Compound  Space group  Functional  Result
monoclinic RbCu2ICl2  #11  r2SCAN+rVV10  mean Bader charge (Rb) 0.86 e; mean Bader charge (Cu) 0.46 e; mean Bader charge (I) -0.36 e; mean Bader charge (Cl) -0.71 e
triclinic YS2Cl2  #2  r2SCAN+rVV10  mean Bader charge (Y) 2.09 e; mean Bader charge (S) -0.31 e; mean Bader charge (Cl) -0.73 e
rhombohedral K4La3CeTe8  #166  r2SCAN+rVV10  mean Bader charge (K) 0.80 e; mean Bader charge (La) 1.76 e; mean Bader charge (Ce) 1.72 e; mean Bader charge (Te) -1.28 e
trigonal SrRu2O6  #162  r²SCAN  mean Bader charge (Sr) 1.71 e; mean Bader charge (Ru) 2.13 e; mean Bader charge (O) -0.99 e
monoclinic TlPtH2Cl8  #12  r2SCAN+rVV10  mean Bader charge (Tl) 1.02 e; mean Bader charge (Pt) 1.09 e; mean Bader charge (H) 0.40 e; mean Bader charge (Cl) -0.36 e
triclinic C19H17BrO2  #2  r2SCAN+rVV10  mean Bader charge (C) 0.08 e; mean Bader charge (H) 0.05 e; mean Bader charge (O) -1.19 e; mean Bader charge (Br) -0.07 e
orthorhombic Nb5Te  #65  r²SCAN  mean Bader charge (Nb) 0.22 e; mean Bader charge (Te) -1.08 e
TiCoCu  Cmcm  r²SCAN  mean Bader charge (Ti) 1.35 e; mean Bader charge (Co) -0.97 e; mean Bader charge (Cu) -0.38 e
orthorhombic Zn2Ga8Al3  #65  r²SCAN  mean Bader charge (Zn) -0.06 e; mean Bader charge (Ga) -0.25 e; mean Bader charge (Al) 0.72 e
Ca4BiAsN  Cmcm  r2SCAN+rVV10  mean Bader charge (Ca) 1.39 e; mean Bader charge (Bi) -1.78 e; mean Bader charge (As) -1.91 e; mean Bader charge (N) -1.89 e
tetragonal CaPdZnGa2  #119  r²SCAN  mean Bader charge (Ca) 1.42 e; mean Bader charge (Pd) -0.86 e; mean Bader charge (Zn) -0.09 e; mean Bader charge (Ga) -0.24 e
orthorhombic Ti2Te  #58  r²SCAN  mean Bader charge (Ti) 0.77 e; mean Bader charge (Te) -1.55 e